First-principles data

At the r2SCAN level, cubic Cu-Al compound CuAl (P213, #198) shows a D_calc of 5.64 g/cm³, an atomization energy per atom of 3.91 eV atom⁻¹ and a density of states at the Fermi energy of 0.244 per eV per atom. In experiments on CuAl (body-centered orthorhombic), the density is 5.13 g/cm³. At the r2SCAN level, SrTcO3 (Cmc21) shows a V/N of 12.5 Å³/atom. At the r2SCAN+rVV10 level, tetragonal AgCu2SbS4 (I-42m, #121) shows a D_calc of 4.90 g/cm³, a decomposition energy (negative if stable) of 27 meV atom⁻¹ and an atomization energy per atom of 3.57 eV atom⁻¹. At the r2SCAN level, Nb5N2 (P-1) shows an E_form of -0.88 eV atom⁻¹. According to r2SCAN, trigonal Mg3Zn2O5 (magnesium zinc oxide) (P3m1, #156) has a V/N of 10.3 Å³/atom. At the r2SCAN level, cubic Gd2MgO4 (gadolinium magnesium oxide) (Fd-3m, #227) shows a magnetic moment per atom of 0.00 μ_B/atom. At the r2SCAN+rVV10 level, triclinic Cr2Se2S (P-1, #2) shows a D_calc of 5.20 g/cm³, a decomposition energy (negative if stable) of 5 meV atom⁻¹ and an atomization energy per atom of 4.10 eV atom⁻¹. According to r2SCAN+rVV10, Ca2Bi2(PO4)3Cl (P1) has a D_calc of 4.82 g/cm³ and an atomization energy per atom of 5.29 eV atom⁻¹.